Computed values

ε-ZnO₂H₂(001)/cubic Lu₂Ti₂O₇(100) interface by r2SCAN+rVV10 → work of separation 1.11 J/m2, shortest interfacial contact distance 1.99 Å, interface dipole 0.52 eV
cubic BaMoO₃(100)/cubic CoSi(100) interface by r2SCAN+rVV10 → work of separation 2.03 J/m2, shortest interfacial contact distance 1.81 Å, ΔΦ (BaMoO₃ relative to CoSi) -1.55 eV
tetragonal Ta₂Ni(110)/tetragonal TaRu(110) interface by r2SCAN+rVV10 → work of separation 5.60 J/m2, shortest interfacial contact distance 2.47 Å, ΔΦ (Ta₂Ni relative to TaRu) -0.76 eV
film of t-ZrO₂(100) on monoclinic Sr₂B₂O₅(101) by r2SCAN+rVV10 with HSE06 band edges → valence band step from Sr₂B₂O₅ to ZrO₂ 0.48 eV, conduction band step from Sr₂B₂O₅ to ZrO₂ 0.01 eV
MAX-phase Zr₂InN(0001)/orthorhombic Bi₂TeO₅(100) interface by r2SCAN+rVV10 → shortest interfacial contact distance 2.06 Å, interface dipole -0.20 eV
Ge channel with an a-Ta₂Zr₂O₉ dielectric by r2SCAN (remark: a learned potential made the glass; this method failed its lab check) → gate dielectric density 6.254 g/cm³, electronic dielectric constant of the gate insulator 4.120
chalcopyrite AgAlTe₂(101)/orthorhombic InBr(110) interface by r2SCAN+rVV10 → work of separation 0.52 J/m2, shortest interfacial contact distance 2.38 Å, interface dipole 0.30 eV
face-centered cubic Pt(100)/tetragonal SrMoO₄(001) interface by r2SCAN+rVV10 (remark: this method failed a lab check: work of separation) → work of separation 0.85 J/m2